Compound	Case	Method	Mean length of its S–O bonds with the surface prior to the kick [Å]	Bond length d_S–Mo to the substrate before the impulse [Å]	Group-internal mean S–O bond length, pre-kick [Å]	Σq_Bader of the group before the kick [e]	q_Bader of the kicked S (before the kick) [e]	Mean Bader charge ⟨q_Mo⟩ of its bonding partners before the recoil [e]
monolayer of MoS2, then modified (added O: 5.7 per nm²)	recoil ejection of SO2 from the surface, kick along the outward normal to the group SO2 as a whole, which has 2 S-O and 1 S-Mo bonds to the surface and whose S lies 1.18 Å below the highest atom, 1.40 nm² cell at 0 K	r²SCAN	1.56	2.77	1.42	1.21	3.91	2.32